Computed values

crystal, case, method, remark, Arrhenius activation energy for molecular desorption (250 °C) [eV], "log10 A (s⁻¹), molecular desorption, 250 °C", log10 of the rate coefficient for molecular desorption in s⁻¹ at 150 °C, log10 of the rate coefficient for molecular desorption in s⁻¹ at 250 °C, log10 of the rate coefficient for molecular desorption in s⁻¹ at 350 °C
a-HfO2 with a surface OH coverage of 6.7 per nm², "diethylzinc adsorbed on a full inhibitor layer of (dimethylamino)trimethylsilane (bound by SiMe3(NMe2) + H* → SiC3H9* + C2H7N; 2.5 per nm²), supercell area of 1.19 nm²", transition-state theory on r2SCAN+rVV10, not checked against measurements; one patch of a glass that a learned potential made; with estimated vibrations, 0.54, 17.0, 10.6, 11.8, 12.6